Computed values

formula; symmetry; case; theory; remark; formation energy [eV]
NbS2; -; neutral S-on-Nb antisite in a sheet, 36-atom cell, S-rich; PBE; -; 1.14
SiSn; #160; neutral tin vacancy defect (VSn) (next to 1 Si and 3 Sn), 32-atom simulation cell, Si-rich chemical potentials; PBE; -; 1.17
HfTiO4; #8; neutral hafnium vacancy defect (VHf) (site 2 of 2), pure-element reservoirs, 36-atom supercell; PBE; doubtful; 16.68
La2CCl; #166; neutral chlorine vacancy defect (VCl), pure-element reservoirs, 28-atom supercell; optB88-vdW; doubtful: it includes the strain energy of another functional's geometry; 4.73
face-centered cubic Li; -; neutral boron interstitial (B_i), pure-element reservoirs, 36-atom supercell; r2SCAN; -; 1.79
CaFe2PAs; #107; neutral phosphorus vacancy defect (VP), pure-element reservoirs, 25-atom supercell; LDA; doubtful: it includes the strain energy of another functional's geometry; 4.67
W2C; P-31m; neutral W vacancy, 27-atom cell, W-rich; PET-MAD-S 1.6 (machine-learned potential); -; 1.98
B6P5N; #8; neutral boron vacancy defect (VB) (site 2 of 4), pure-element reservoirs, 36-atom supercell; MACE-MPA-0 (machine-learned potential); -; 2.10
zinc-blende ScN; -; neutral scandium vacancy defect (VSc), 32-atom simulation cell, N-rich chemical potentials; PBEsol; -; 6.49
In4Sb3As; #215; neutral antimony antisite on the arsenic site (SbAs), pure-element reservoirs, 32-atom supercell; SCAN; doubtful: it includes the strain energy of another functional's geometry; 0.18
Pb2TeO5; #15; neutral oxygen vacancy defect (VO) (site 2 of 3), pure-element reservoirs, 32-atom supercell; PBEsol; doubtful; 2.00
ScGa3O6; #164; neutral interstitial gallium (Ga_i), pure-element reservoirs, 30-atom supercell; PBE; -; 3.84
Ti3Sn; #221; neutral titanium vacancy defect (VTi), 32-atom simulation cell, Sn-rich chemical potentials; PET-OMat-S (machine-learned potential); -; 0.97
HfZrTiN3; Imm2; neutral Ti-on-Hf antisite, 30-atom cell, from the pure elements; r2SCAN; doubtful: it includes the strain energy of another functional's geometry; 0.12
BaSrPt2As2; P-3m1; neutral Pt vacancy, 24-atom cell, from the pure elements; LDA; doubtful: it includes the strain energy of another functional's geometry; 1.08
Co3SeSi2S; R3m; neutral Co-on-Si antisite (8-fold site), 28-atom cell, from the pure elements; PET-OMat-S (machine-learned potential); -; 0.95